Simulation summary

Within r²SCAN+D3(BJ), TiNbSe4 (No. 10) (-2% biaxial strain in the (001) plane) is found to have a lowest zone-center optical phonon frequency (negative if imaginary) of 113.5 cm-1.
Within rev-vdW-DF2, bcc SF6 (No. 229) is found to have a lowest zone-center optical phonon frequency (negative if imaginary) of -40.19 cm-1.